Computed values

| compound | space group | case | theory | strain energy E_s [meV/atom] | average in-plane stress (tensile positive) [GPa] |
|---|---|---|---|---|---|
| ZrTiTa2N4 | Pmm2, No. 25 | +2% biaxial strain in the (001) plane | PET-OMAD-S (machine-learned potential) | 14.27 | 10.65 |